Simulation summary

Crystal & Space group & Case & Functional & Defect formation enthalpy ΔH$_f$ [eV] \\
\hline
Ba$_4$SrGaAl$_5$ & No. 187 & neutral barium monovacancy (16-fold site), 44-atom cell, from the pure elements & DFT-r2SCAN & 1.46 \\